Simulation summary

WC gives WO3 (Pm-3m) (+0.8% biaxial strain in the (110) plane) a strain energy per atom of 2.478 meV/atom and a ⟨σ<sub>∥</sub>⟩ (tension positive) of 3.599 GPa.

PET-MAD-S 1.6 (machine-learned potential) predicts that Sn<sub>2</sub>CSi (P-4m2) has a volume per atom of 21.2 A^3/atom.

r2SCAN meta-GGA gives Cu<sub>5</sub>FBr<sub>4</sub> (I4/mmm) a volume per atom of 18.9 A^3/atom.

r2SCAN+D3(BJ) predicts that CsCl-type CsAu (uniaxially strained by +1.2% along [001]) (remark: doubtful) has an electron effective mass m* of 0.26 mₑ.

r2SCAN+D3(BJ) gives Hf<sub>2</sub>ZrS<sub>6</sub> (P-3m1) (remark: without LO-TO splitting) a top zone-centre optical mode of 355 cm^-1.

DFT (PBE) predicts that HfSiC<sub>2</sub> (P6<sub>3</sub>mc) has a volume per atom of 13.4 A^3/atom.

LAK gives hexagonal close-packed Si a density of electronic states g(E) within roughly 0.4 eV on either side of the Fermi level of 0.378 states/eV per atom.

PET-OMAD-S (machine-learned potential) predicts that Li2Nb3S6Te (Amm2) has a volume per atom of 19.2 A^3/atom.

r2SCAN meta-GGA predicts that Ag2LiScCl6 (Fm-3m) has an electron effective mass m* of 0.39 mₑ.

EAM (force field) gives Mg<sub>3</sub>Ag<sub>13</sub> (P4mm) (-3% biaxial strain parallel to (001)) a volume per atom of 17.7 A^3/atom.

BLYP+D3 gives Ga3AlN4 (P3m1) a hole eff. mass (directional harmonic avg.) of 0.544 mₑ.

PET-OMAD-S (machine-learned potential) gives ordered W<sub>0.5</sub>Mo<sub>0.5</sub>O<sub>3</sub> (P4cc) a volume per atom of 13.6 A^3/atom.